1. hexagonal TbInO₃ (space group P6₃cm, #185): r2SCAN highest linear electro-optical (Pockels) coefficient 1.20 pm/V, maximum electro-optic figure of merit n³r 10.2 pm/V, maximum electro-optic figure of merit n³r/ε (ε along the field) 0.84 pm/V
2. orthorhombic In₅P₃S₃ (space group Pmm2, #25): r2SCAN and r2SCAN+rVV10 highest linear electro-optical (Pockels) coefficient 5.05 pm/V, maximum electro-optic figure of merit n³r 99.6 pm/V, maximum electro-optic figure of merit n³r/ε (ε along the field) 7.30 pm/V